Computed values

Task: estimate the HLE16 result for monoclinic MgBi2O6 (C2/m, No. 12) (remark: doubtful).
Answer: hole mass (harmonic mean over directions) 5.848 m_e

Q: What does TM give for SrBe2PAs (I4mm)?
A: The hole mass (harmonic mean over directions) is 0.189 m_e.

Task: estimate the LMBJ result for Sr2SCl2 (R-3m) (remark: doubtful).
Answer: hole mass (harmonic mean over directions) 1.847 m_e

Q: What does DFT (r2SCAN) give for rhombohedral KCd2BO3BrCl (R3, No. 146)?
A: The hole mass (harmonic mean over directions) is 2.214 m_e.

Q: What does DFT (PBEsol) give for CaPb4S5 (Immm)?
A: The hole mass (harmonic mean over directions) is 0.202 m_e, the shear modulus (Hill average) is 32.85 GPa, the Young's modulus (Hill average) is 83.42 GPa, the Poisson's ratio (Hill average) is 0.270, the longitudinal speed of sound in a polycrystal is 3.915 km/s and the transverse speed of sound in a polycrystal is 2.199 km/s.

Task: estimate the DFT (PBEsol) result for monoclinic CsRbHfBr4I2 (Cm, No. 8) (remark: doubtful).
Answer: hole mass (harmonic mean over directions) 1.164 m_e

Q: What does DFT (PBEsol) give for monoclinic YAsS2 (Cm, No. 8)?
A: The hole mass (harmonic mean over directions) is 1.007 m_e, the shear modulus (Hill average) is 15.49 GPa, the Young's modulus (Hill average) is 40.54 GPa, the Poisson's ratio (Hill average) is 0.309 and the longitudinal speed of sound in a polycrystal is 3.928 km/s.

Q: What does DFT (r2SCAN) give for tetragonal Cs2BiOF5 (I4mm, No. 107) (remark: doubtful)?
A: The hole mass (harmonic mean over directions) is 3.571 m_e.

Q: What does DFT (r2SCAN) give for trigonal In2SiGeO6 (P31m, No. 157)?
A: The hole mass (harmonic mean over directions) is 0.962 m_e, the highest zone-centre vibration of the computed cell is 848.9 cm⁻¹ and the energy of mixing from InGeO3 and InSiO3 in the P-31m structure is -13.69 meV/atom.

Q: What does DFT (r2SCAN) give for monoclinic CdMgAsO4F (C2/c, No. 15) (remark: doubtful)?
A: The hole mass (harmonic mean over directions) is 4.620 m_e.

Q: What does mTASK give for trigonal Cd6SSe4Te (P3m1, No. 156)?
A: The hole mass (harmonic mean over directions) is 0.404 m_e.

Task: estimate the rVV10 result for Pd2Sn2SeS5 (Cm).
Answer: hole mass (harmonic mean over directions) 1.501 m_e, shear modulus (Hill average) 11.77 GPa, Young's modulus (Hill average) 31.26 GPa, highest zone-centre vibration of the computed cell 350.1 cm⁻¹, energy of mixing from PdSnSe3 and PdSnS3 in the C2/m structure -0.457 meV/atom and Poisson's ratio (Hill average) 0.329

Q: What does DFT-LDA give for cubic RbCs2P (Fm-3m, No. 225) (remark: doubtful: the gap is so narrow that the bands may be inverted)?
A: The hole mass (harmonic mean over directions) is 0.852 m_e.

Q: What does EV93 give for monoclinic SrAsPN4 (Cc, No. 9)?
A: The hole mass (harmonic mean over directions) is 2.394 m_e.

Q: What does DFT (PBEsol) give for monoclinic CaMnSe2O8 (C2/m, No. 12) (remark: doubtful)?
A: The hole mass (harmonic mean over directions) is 3.248 m_e.

Q: What does r2SCAN+SOC give for monoclinic IrSbP (P21/c, No. 14) (remark: doubtful)?
A: The hole mass (harmonic mean over directions) is 0.274 m_e.

Q: What does DFT-LDA give for tetragonal Rb2CdF2Cl2 (I4/mmm, No. 139)?
A: The hole mass (harmonic mean over directions) is 3.901 m_e.

Q: What does DFT (r2SCAN) give for orthorhombic CaZn4Se4Te (Imm2, No. 44)?
A: The hole mass (harmonic mean over directions) is 0.675 m_e.

Q: What does mTASK give for orthorhombic Ga3AlPSb3 (Pmm2, No. 25)?
A: The hole mass (harmonic mean over directions) is 0.144 m_e.

Q: What does SCAN+rVV10 give for cubic AlNbO4 (aluminum niobate) (F-43m, No. 216) (remark: doubtful)?
A: The hole mass (harmonic mean over directions) is 2.320 m_e.

Q: What does mBJ give for K6OTe2 (P-3m1) (remark: doubtful)?
A: The hole mass (harmonic mean over directions) is 3.443 m_e.

Q: What does LDA (VWN) give for tetragonal SnBiO2I (I4mm, No. 107)?
A: The hole mass (harmonic mean over directions) is 1.288 m_e.

Q: What does r2SCAN+D3(BJ)-ATM give for KY2F7 (Cmmm) (remark: doubtful)?
A: The hole mass (harmonic mean over directions) is 1.966 m_e.

Q: What does DFT (r2SCAN) give for monoclinic Cs4Si2As3P (Cm, No. 8)?
A: The hole mass (harmonic mean over directions) is 0.784 m_e, the highest zone-centre vibration of the computed cell is 449.3 cm⁻¹ and the energy of mixing from Cs2SiP2 and Cs2SiAs2 in the Ibam structure is 0.945 meV/atom.

Task: estimate the DFT (PBEsol) result for hexagonal Na2Be2PAs (P-6m2, No. 187).
Answer: hole mass (harmonic mean over directions) 0.350 m_e, shear modulus (Hill average) 37.52 GPa, Young's modulus (Hill average) 89.94 GPa, elastic constant C11 167.4 GPa and elastic constant C12 38.16 GPa

Q: What does LAK give for rhombohedral RaIn2Br6 (R3, No. 146) (remark: doubtful)?
A: The hole mass (harmonic mean over directions) is 2.861 m_e.

Task: estimate the rVV10 result for triclinic Ga2TeSH2 (P1, No. 1).
Answer: hole mass (harmonic mean over directions) 2.786 m_e and highest zone-centre vibration of the computed cell 4268 cm⁻¹

Q: What does TM give for rhombohedral Y2InAlS6 (R3, No. 146)?
A: The hole mass (harmonic mean over directions) is 0.533 m_e.

Task: estimate the DFT-LDA result for rhombohedral CaZrO3 (calcium zirconate) (R-3, No. 148) (remark: doubtful).
Answer: hole mass (harmonic mean over directions) 2.490 m_e

Q: What does DFT (r2SCAN) give for tetragonal Mg2SnSiAs4 (I-4, No. 82)?
A: The hole mass (harmonic mean over directions) is 0.299 m_e.

Q: What does optB88-vdW give for monoclinic LuSbO4 (C2/m, No. 12) (remark: doubtful)?
A: The hole mass (harmonic mean over directions) is 6.577 m_e.

Q: What does DFT (r2SCAN) give for orthorhombic PbTi2SnO6 (Amm2, No. 38)?
A: The hole mass (harmonic mean over directions) is 0.621 m_e.